According to LDA (VWN), MnP-type NiSi (Pnma) (+0.5% uniaxial strain along [010]) has a density of states within about 0.2 eV of the Fermi level of 0.253 states/eV per atom. According to TPSS, RbHgCl<sub>3</sub> (Pm-3m) has a density of states within about 0.2 eV of the Fermi level of 0.060 states/eV per atom. At the DFT (PBEsol) level, PrBi<sub>2</sub>O<sub>4</sub>Br (P4/mmm) (in the PrBi<sub>2</sub>O<sub>4</sub>I lattice) shows a density of states within about 0.2 eV of the Fermi level of 1.047 states/eV per atom, a spin polarisation near the Fermi level of 97.25 % and a largest spin moment on one atom of 1.782 μB. According to DFT (PBE), Mo<sub>2</sub>Ru<sub>3</sub> (P-3m1) has a density of states within about 0.2 eV of the Fermi level of 1.008 states/eV per atom. At the DFT (PBEsol) level, B2 CoTi (Pm-3m) shows a density of states within about 0.2 eV of the Fermi level of 1.006 states/eV per atom, a mean Fermi velocity of 3.264 10⁵ m/s, a spin polarisation near the Fermi level of 22.11 % and a largest spin moment on one atom of 0.807 μB. According to DFT (r2SCAN), TaCrP<sub>8</sub> (C2) (-2% (001) biaxial strain) has a density of states within about 0.2 eV of the Fermi level of 0.233 states/eV per atom. According to DFT (PBE), Ni<sub>2</sub>InSb (P2<sub>1</sub>) (P = 4 GPa) has a density of states within about 0.2 eV of the Fermi level of 0.463 states/eV per atom. According to DFT (r2SCAN), hcp hafnium (P6<sub>3</sub>/mmc) has a density of states within about 0.2 eV of the Fermi level of 0.676 states/eV per atom. According to DFT (r2SCAN), WP (F-43m) has a density of states within about 0.2 eV of the Fermi level of 1.303 states/eV per atom and a mean Fermi velocity of 3.617 10⁵ m/s. At the TPSS level, BaMg2Pb2 (P4/nmm) (-0.75% biaxial strain in the (001) plane) shows a density of states within about 0.2 eV of the Fermi level of 0.217 states/eV per atom. At the DFT (PBEsol) level, kesterite copper nickel tin sulfide (-2.25% equibiaxial strain in (001), other strain components zero) shows a density of states within about 0.2 eV of the Fermi level of 0.688 states/eV per atom, a largest spin moment on one atom of 0.000 μB and a mean in-plane stress, positive in tension of -4.445 GPa. According to DFT (PBEsol), a sheet of TaSe2 has a density of states within about 0.2 eV of the Fermi level of 0.795 states/eV per atom. At the TPSS level, LuVO<sub>3</sub> (Pm-3m) (in the LaVO<sub>3</sub> lattice) shows a density of states within about 0.2 eV of the Fermi level of 0.680 states/eV per atom and a spin polarisation near the Fermi level of 91.93 %. According to LDA (VWN), YbScSb<sub>4</sub> (Amm2) has a density of states within about 0.2 eV of the Fermi level of 0.737 states/eV per atom. According to revPBE, MgSiNi3 (Pm-3m) has a density of states within about 0.2 eV of the Fermi level of 0.628 states/eV per atom. According to DFT (PBEsol), ordered W<sub>0.8</sub>Mo<sub>0.2</sub>N (Amm2) has a density of states within about 0.2 eV of the Fermi level of 0.526 states/eV per atom. At the DFT (PBEsol) level, Ag<sub>2</sub>PbGeO<sub>4</sub> (P-3m1) (P = 4 GPa) shows a density of states within about 0.2 eV of the Fermi level of 0.349 states/eV per atom. At the GFN1-xTB (tight binding) level, a two-dimensional structure of NbSe<sub>2</sub> (niobium diselenide) (uniaxial Δa/a<sub>0</sub> = +1%, with a the shortest lattice vector) shows a density of states within about 0.2 eV of the Fermi level of 1.230 states/eV per atom, an energy relative to the unstrained cell of 0.136 meV/atom and a uniaxial stress, positive in tension of 0.202 N/m. According to revPBE, AuSbTeSe (R3m) has a density of states within about 0.2 eV of the Fermi level of 0.327 states/eV per atom. At the DFT (PBEsol) level, RuNiGeSi (Pm) (remark: doubtful) shows a density of states within about 0.2 eV of the Fermi level of 0.260 states/eV per atom. At the DFT (r2SCAN) level, AgCuAl<sub>2</sub> (Cm) shows a density of states within about 0.2 eV of the Fermi level of 0.304 states/eV per atom and a mean Fermi velocity of 10.36 10⁵ m/s. According to DFT (PBE), RuCoNiSi<sub>6</sub> (P3m1) (P = 5 GPa) has a density of states within about 0.2 eV of the Fermi level of 0.353 states/eV per atom. According to DFT (PBE), Ba<sub>2</sub>TiTaO<sub>6</sub> (P4/mmm) (-2% (110) biaxial strain) has a density of states within about 0.2 eV of the Fermi level of 0.243 states/eV per atom, an energy relative to the unstrained cell of 11.96 meV/atom and a mean in-plane stress, positive in tension of -7.279 GPa. At the DFT (PBE) level, zinc-blende GaBi (F-43m) (at 2 GPa) shows a density of states within about 0.2 eV of the Fermi level of 0.105 states/eV per atom. According to DFT (PBE), CsCl-type nickel monoaluminide (+1.5% (001) biaxial strain) has a density of states within about 0.2 eV of the Fermi level of 0.424 states/eV per atom and a mean Fermi velocity of 7.202 10⁵ m/s. At the DFT (PBEsol) level, SnAg<sub>2</sub>Cd (Fm-3m) (P = 12 GPa) shows a density of states within about 0.2 eV of the Fermi level of 0.314 states/eV per atom. According to DFT (r2SCAN), Hf<sub>2</sub>NbN<sub>3</sub> (P-3m1) has a density of states within about 0.2 eV of the Fermi level of 0.304 states/eV per atom. At the DFT (LDA) level, HfZrTa<sub>2</sub>Si<sub>4</sub> (Pm) shows a density of states within about 0.2 eV of the Fermi level of 0.394 states/eV per atom. At the DFT (PBEsol) level, Fe2S3 (R-3c) (-3% uniaxial strain along [0001]) (remark: doubtful) shows a density of states within about 0.2 eV of the Fermi level of 0.280 states/eV per atom. At the SCAN level, alpha-Sr<sub>2</sub>VO<sub>4</sub> shows a density of states within about 0.2 eV of the Fermi level of 0.283 states/eV per atom, a spin polarisation near the Fermi level of 97.53 % and a largest spin moment on one atom of 0.990 μB. At the DFT (r2SCAN) level, RuMoN<sub>2</sub> (P-3m1) shows a density of states within about 0.2 eV of the Fermi level of 0.795 states/eV per atom. According to revPBE+D3(BJ), LiMgSn (P6<sub>3</sub>/mmc) has a density of states within about 0.2 eV of the Fermi level of 0.399 states/eV per atom.